Calculated properties

* NH2 adsorbed on Mo(110) precovered with 1.8 CH2CHCHCH2 per nm², 1.12 nm² cell: rev-vdW-DF2 (remark: the layer has a lower arrangement that the search missed) minimum adsorbate–surface N–Mo distance 2.18 Å, d(N–H) in the adsorbate 1.03 Å